DFT results

Formula	Case	Theory	Remark	Binding energy against the free atom (positive if bound) [eV]
a single Sb adatom on bare NiAl(110)	unreacted with the surface	RPBE	the same calculation in r2SCAN+rVV10 missed its lab check	2.98
single Mg atom adsorbed on the H-passivated Si(100)-2×1 surface with one H per dimer atom	prior to any reaction with the substrate	r²SCAN+rVV10	this method missed its lab check; the intact adatom is only metastable	0.29
single copper atom supported on bare m-WO<sub>3</sub>(001)	prior to any reaction with the substrate	r²SCAN+rVV10	this method missed its lab check	3.50
a single Bi adatom on monolayer MoTe2	unreacted with the surface	rev-vdW-DF2	the same calculation in r2SCAN+rVV10 missed its lab check	0.46
lone Bi ad-atom on Pt(111)	prior to any reaction with the substrate	RPBE	the same calculation in r2SCAN+rVV10 missed its lab check	3.85
single adatom of Bi on a one-layer-thick WS<sub>2</sub> sheet	prior to any reaction with the substrate	HSE06+D3(BJ)//r²SCAN+rVV10	the same calculation in r2SCAN+rVV10 missed its lab check	0.52
a single Fe adatom on β-Si3N4(10-10) with 4.5 NH2 and 4.5 NH per nm²	unreacted with the surface	rev-vdW-DF2	the same calculation in r2SCAN+rVV10 missed its lab check; may include a change of the surface itself; rests on an intact structure that is metastable against reacting with the surface	1.10
single Ru adatom on 4H-SiC(0001), with one H on each top Si atom	any adsorbate–surface reaction included	rev-vdW-DF2	the same calculation in r2SCAN+rVV10 missed its lab check; it reacts with the surface, and a lower structure may well be missing	4.16
single niobium adatom on bare TiN(111) ending in Ti	prior to any reaction with the substrate	PBEsol	the same calculation in r2SCAN+rVV10 missed its lab check; includes a change of the slab's own moment; the program warned about an electronic state; the slab's magnetism may be an artefact	5.91
single niobium atom supported on bare m-HfO<sub>2</sub>(-111)	prior to any reaction with the substrate	rev-vdW-DF2	the same calculation in r2SCAN+rVV10 missed its lab check; rests on an intact structure that is metastable against reacting with the surface; the program warned about an electronic state	2.94
a single In adatom on bare InP(110)	unreacted with the surface	PBEsol	the same calculation in r2SCAN+rVV10 missed its lab check	2.13
lone Ti ad-atom on Ag(111)	prior to any reaction with the substrate	r²SCAN+rVV10	this method missed its lab check	2.55
single cobalt adatom on the clean (100) surface of germanium with a p(2×2) buckled-dimer reconstruction	any adsorbate–surface reaction included	PBEsol	the same calculation in r2SCAN+rVV10 missed its lab check; may include a change of the surface itself; an atom lies within the surface; it reacts with the surface, and a lower structure may well be missing	5.64
single Ru adatom on low-cristobalite SiO<sub>2</sub>(101) with 4.9 Cl per nm²	prior to any reaction with the substrate	r²SCAN+rVV10	this method missed its lab check; may include a change of the surface itself; rests on an intact structure that is metastable against reacting with the surface	0.91
single Al adatom on uncoated RuAl(110)	prior to any reaction with the substrate	r²SCAN+rVV10	this method missed its lab check; the program warned about an electronic state; the slab's magnetism may be an artefact	4.54